Calculated properties

LaAgGa6 (No. 123), neutral lanthanum vacancy defect, calculated in a cell of 32 atoms by r2SCAN-L => near-Fermi-level density of states (DOS, window half-width ≈ 0.4 eV) 0.314 states/eV per atom
YPt5As (No. 123) by SCAN+rVV10 => near-Fermi-level density of states (DOS, window half-width ≈ 0.4 eV) 0.253 states/eV per atom
Y3PdIn5 (No. 189) by DFT (r2SCAN) => near-Fermi-level density of states (DOS, window half-width ≈ 0.4 eV) 0.314 states/eV per atom
Co5Ni4 (No. 139), iron on the cobalt site (next to 8 Co and 4 Ni), 1 out of 15 by DFT (r2SCAN) => near-Fermi-level density of states (DOS, window half-width ≈ 0.4 eV) 0.941 states/eV per atom, spin polarization near E_F -71.75 %, cell spin magnetic moment 36.97 μB, largest local spin magnetic moment μ_spin 2.996 μB
Ta2WMoSe8 (No. 1), neutral tungsten-on-selenium antisite defect (site 5 of 8), calculated in a cell of 24 atoms by hybrid DFT (HSE06) => near-Fermi-level density of states (DOS, window half-width ≈ 0.4 eV) 0.212 states/eV per atom
gamma′-TaCo3, arsenic on the tantalum site, 1 out of 8 by HISS => near-Fermi-level density of states (DOS, window half-width ≈ 0.4 eV) 0.341 states/eV per atom
ScHf5Si4 (No. 83), neutral silicon vacancy defect, calculated in a cell of 40 atoms by hybrid DFT (HSE06) => near-Fermi-level density of states (DOS, window half-width ≈ 0.4 eV) 0.565 states/eV per atom
Ge3Si2C (P3m1) by DFT (r2SCAN) => near-Fermi-level density of states (DOS, window half-width ≈ 0.4 eV) 0.089 states/eV per atom
MgRuSi4 (No. 69), neutral magnesium vacancy defect, calculated in a cell of 24 atoms by DFT (r2SCAN) => near-Fermi-level density of states (DOS, window half-width ≈ 0.4 eV) 0.216 states/eV per atom
Ca3LaZn8 (No. 143), neutral calcium vacancy defect (next to 3 Ca, 1 La and 12 Zn), calculated in a cell of 36 atoms by hybrid DFT (HSE06) => near-Fermi-level density of states (DOS, window half-width ≈ 0.4 eV) 0.390 states/eV per atom
LaY2InO (P4/mmm), neutral La-on-In antisite, 30-atom cell by HISS => near-Fermi-level density of states (DOS, window half-width ≈ 0.4 eV) 0.555 states/eV per atom
In2AlN2P (No. 6) by DFT (r2SCAN) => near-Fermi-level density of states (DOS, window half-width ≈ 0.4 eV) 0.048 states/eV per atom
elemental iron (Fe) (No. 225) by DFT (r2SCAN) => near-Fermi-level density of states (DOS, window half-width ≈ 0.4 eV) 1.617 states/eV per atom, polycrystalline shear modulus in the Voigt-Reuss-Hill approximation 186.7 GPa, Young's modulus (Voigt–Reuss–Hill average) 467.8 GPa, C11 461.1 GPa, C12 243.1 GPa, C44 267.6 GPa [experiment: Fe (Im-3m): Young's modulus = 210 GPa (99% Fe); Fe (bcc, Im-3m): shear modulus = 81.6 GPa]
Ni3AuO (No. 221), neutral nickel-on-gold antisite defect, calculated in a cell of 35 atoms by DFT-PBEsol => near-Fermi-level density of states (DOS, window half-width ≈ 0.4 eV) 1.364 states/eV per atom, spin polarization near E_F -22.82 %, cell spin magnetic moment 3.77 μB, largest local spin magnetic moment μ_spin 0.739 μB
ZrGa2-type TiAl2, ruthenium on the aluminum site (site 1 of 3), dopant: Ru, 12.5% by v2-sregTM => near-Fermi-level density of states (DOS, window half-width ≈ 0.4 eV) 0.700 states/eV per atom
ThPo2Br2 (No. 12), selenium on the bromine site, 1 out of 12 by DFT-PBEsol => near-Fermi-level density of states (DOS, window half-width ≈ 0.4 eV) 0.200 states/eV per atom